DFT results

germanium disulphide (P4_2/nmc, no. 137), sheared by +2.4% between the [100] and [001] axes; LDA; calculated smallest direct gap: 1.085 eV